Computed values

Formula  Symmetry  Method  Result
Ni$_3$Si  I4/mmm  r²SCAN  Ni 3d contribution to N(E$_F$) in states per eV per Ni atom 0.53; Si 3p contribution to N(E$_F$) in states per eV per Si atom 0.21
CaPt4Al6  P-6m2  r²SCAN  Ca 3d contribution to N(E$_F$) in states per eV per Ca atom 0.33; Pt 5d contribution to N(E$_F$) in states per eV per Pt atom 0.21; Al 3p contribution to N(E$_F$) in states per eV per Al atom 0.38
Mg$_7$Ag$_2$Zn$_2$  Imm2  r²SCAN  Ag 4d contribution to N(E$_F$) in states per eV per Ag atom 0.023; Zn 3d contribution to N(E$_F$) in states per eV per Zn atom 0.004
BaAg$_{12}$  I4/mmm  r²SCAN  Ba 5d contribution to N(E$_F$) in states per eV per Ba atom 0.55; Ag 4d contribution to N(E$_F$) in states per eV per Ag atom 0.033